Compound & Space group & System & Functional & Remark & Result \\
\hline
ordered SnSe$_{0.5}$S$_{1.5}$ & P$\bar{3}$m1, no. 164 & freestanding sheet, 1 ML & r²SCAN+D3(BJ) & - & ionization potential 6.80 eV \\
(11$\bar{2}$0) CoNi$_{2}$Si$_{6}$ surface & P$\bar{3}$m1, no. 164 & film 7.5 angstroms in thickness & PBEsol & - & surface energy 1.60 J/m2 \\
Ti6AlTlN2 & Fm-3m & - & PET-OMat-S (machine-learned potential) & - & Voigt–Reuss–Hill shear modulus 42.92 GPa; Hill-averaged Young's modulus 117.5 GPa; largest normal-mode wavenumber at the simulation cell's Brillouin-zone center 595.7 cm^-1; mixing enthalpy with respect to Pm$\bar{3}$m Ti$_{3}$TlN and Pm$\bar{3}$m Ti$_{3}$AlN 7.787 meV per atom; ν (Hill average) 0.368 \\
(100) NbW$_{2}$Mo$_{2}$ surface & C2/m, no. 12 & film 19.6 angstroms in thickness & PBE & - & surface energy 3.37 J/m2 \\
GaAlB2N4 & R3m & Cd substituting for Ga, 1 in 4 & mBJ & doubtful & M$_{tot}$ per cell 1 μB; maximum site-projected spin moment 0.253 μB \\
CdFeO$_{2}$ & R$\bar{3}$m, no. 166 & - & PBE+U & - & mean density of states in a window of roughly ±0.4 eV centred on E$_{F}$ 0.512 states/eV per atom; spin polarization near the Fermi level -88.79 %; maximum site-projected spin moment 3.823 μB \\
(100) SrZnPF surface & P4/nmm, no. 129 & film 8.1 angstroms in thickness & PBE0@PBE & - & ionization potential 4.77 eV \\
zinc-blende SiGe & F-43m & - & PBEsol & - & lattice parameter a 5.540 angstrom \\